Formula  Space group  Method  Remark  net magnetic moment μ [μB per atom]  observed
LiBa<sub>2</sub>RuO<sub>6</sub>  Fm-3m  r²SCAN  -  0.10  -
Sc<sub>2</sub>GeTe  R-3m  r²SCAN  -  0.00  -
CsLaZnTe<sub>3</sub>  Cmcm  HSE  -  0.00  -
Y<sub>6</sub>VO<sub>12</sub>  R-3  r²SCAN  -  0.05  -
CaV4Se8  F-43m  r²SCAN  -  0.46  -
Sr<sub>2</sub>Ge<sub>3</sub>O<sub>8</sub>  P6<sub>3</sub>mc  r²SCAN  -  0.00  -
MgGe<sub>2</sub>O<sub>3</sub>  Pnma  r²SCAN  -  0.00  -
BaSrAuSi3  Cmme  r²SCAN  -  0.00  -
Y<sub>3</sub>Cu<sub>2</sub>Ga<sub>9</sub>  Immm  r²SCAN  -  0.00  -
Cd<sub>2</sub>Ga<sub>2</sub>O<sub>5</sub>  R3m  r²SCAN  -  0.00  -
antiperovskite MgNi<sub>3</sub>C  -  r²SCAN  the magnetic order is undecided  0.11  -
Nb<sub>2</sub>CuSi<sub>2</sub>  C2/m  r2SCAN+rVV10  -  0.00  -
Sc3Pd4  R-3  r²SCAN  -  0.00  -
Ti3W2O12  Pbcn  r2SCANh  -  0.00  -
FeSi-type ruthenium monosilicide  P2<sub>1</sub>3  r²SCAN  -  0.00  -
ordered Hf<sub>0.8</sub>Zr<sub>0.2</sub>N  R3m  r²SCAN  -  0.00  -
BiCuTe<sub>2</sub>  P3m1  r²SCAN  -  0.00  -
La<sub>4</sub>S<sub>3</sub>  I-43d  r²SCAN  -  0.00  -
Ta<sub>4</sub>CN  C2/m  r²SCAN  -  0.00  -
silicon monoselenide  Cmc2<sub>1</sub>  vdW-DF-cx  -  0.00  -
ZnFeSn<sub>2</sub>O<sub>6</sub>  P1  r2SCAN+U  the magnetic order is undecided  0.00  -
MnFeGaO<sub>4</sub>  Imma  r2SCAN+U  -  0.00  MnFeGaO4 (spinel, Fd-3m): saturation moment per atom 0.119 μB (quenched)
ZnAl<sub>2</sub>Si  P4/mmm  r2SCAN+rVV10  -  0.00  -
Y<sub>2</sub>Re<sub>3</sub>Ru  P6<sub>3</sub>/mmc  r²SCAN  -  0.00  -
galenobismutite (PbBi<sub>2</sub>S<sub>4</sub>)  -  r²SCAN  -  0.00  -
silver molybdate  Fd-3m  r2SCAN+rVV10  -  0.00  -
pyroxene SrCoGe<sub>2</sub>O<sub>6</sub>  -  r2SCAN+U  -  0.00  -
Ba3Sb2O6  P-1  r²SCAN  -  0.00  -
CuNi2SeO6  P1  r2SCAN+U  -  0.00  -
Ca<sub>4</sub>Nb<sub>6</sub>O<sub>19</sub>  I23  r2SCAN+rVV10  -  0.00  -
Na<sub>2</sub>SnS<sub>2</sub>  Pnma  r2SCAN+rVV10  -  0.00  -
AlSiCN  P3m1  optB86b-vdW  -  0.00  -